Calculations on a near-interface Ge vacancy, HfO2/SiO2 on (001) Si0.75Ge0.25 strained to the Si lattice (7.3 Å into the Si0.75Ge0.25 from interface 4, the lower (001) face of Si0.75Ge0.25 against SiO2, at a site bonded to 1 Ge + 3 Si, Fermi level at the VBM of Si0.75Ge0.25, against Ge) with r2SCAN (remark: one site in one model; a nearby site is lower; a lower state of another sort isn't counted; not converged with the cell's size; not checked against measurements) yield a formation energy of the defect with charge q = +1 of 3.41 eV.